Computed values

We ran PET-MAD-S 1.6 (machine-learned potential) on trigonal Hf3Ta2WN6 (P3m1, trigonal) (-3% uniaxial strain along [11-20]) and found that its E_strain is 14.62 meV atom⁻¹ and its stress along the uniaxial loading direction (positive for tension) is -14.77 GPa.

We ran MACE-MPA-0 (machine-learned potential) on InMnVF6 (P312) (-2.4% uniaxial strain along [11-20]) and found that its E_strain is 1.318 meV atom⁻¹ and its stress along the uniaxial loading direction (positive for tension) is -0.932 GPa.

When monoclinic BaCa5O6 (C2/m, monoclinic) (-1.5% biaxial strain in the (001) plane) is calculated with PBEsol, the E_strain is 4.831 meV atom⁻¹ and the average in-plane stress (tensile positive) is -3.306 GPa.

When SnGeSe2 (C2/m) (-1% uniaxial strain along [0001]) is calculated with PBEsol, the E_strain is 0.449 meV atom⁻¹ and the stress along the uniaxial loading direction (positive for tension) is -0.599 GPa.

When orthorhombic GeSiO4 (Fdd2, orthorhombic) (+3% uniaxial strain along [001]) is calculated with SevenNet-l3i5+D3(BJ) (machine-learned potential), the E_strain is 2.746 meV atom⁻¹ and the stress along the uniaxial loading direction (positive for tension) is 2.031 GPa.

We ran PET-OMat-S (machine-learned potential) on RuWO5 (Amm2) (+1.5% biaxial strain in the (100) plane, other dimensions held) and found that its E_strain is 8.274 meV atom⁻¹ and its average in-plane stress (tensile positive) is 6.225 GPa.

When Hf2CS MAX phase (P63/mmc) (-2% biaxial strain in the (0001) plane) is calculated with PET-OMAD-S (machine-learned potential), the E_strain is 12.46 meV atom⁻¹ and the average in-plane stress (tensile positive) is -7.038 GPa.

When monoclinic Ti4Ru6Bi2SbAs (Cm, monoclinic) (-3% biaxial strain in the (001) plane, other dimensions held) is calculated with PBEsol, the E_strain is 44.84 meV atom⁻¹ and the average in-plane stress (tensile positive) is -15.09 GPa.

When trigonal ZnS (P3m1, trigonal) (-1% biaxial strain in the (10-10) plane) is calculated with r2SCAN, the E_strain is 1.887 meV atom⁻¹ and the average in-plane stress (tensile positive) is -1.449 GPa.

When cubic Ni7Mg (Fm-3m, cubic) (+0.5% biaxial strain in the (001) plane) is calculated with PET-OMat-S (machine-learned potential), the E_strain is 0.337 meV atom⁻¹ and the average in-plane stress (tensile positive) is 0.940 GPa.

We ran GFN1-xTB (tight binding) on cubic Ag7Ge (Fm-3m, cubic) (+1% biaxial strain in the (001) plane, other dimensions held) and found that its E_strain is 2.484 meV atom⁻¹ and its average in-plane stress (tensile positive) is 2.055 GPa.

We ran r2SCAN on Cu2CdGeTe4 (I-42m) (+2.4% biaxial strain in the (001) plane, other dimensions held) and found that its E_strain is 10.47 meV atom⁻¹ and its average in-plane stress (tensile positive) is 2.398 GPa.